TiGa3AlO8 (Cm, no. 8), at 5 GPa; DFT (PBEsol); static k value 29.4
Be4CsP3 (P4/mmm, no. 123); DFT (PBEsol) (remark: doubtful); static k value 15.4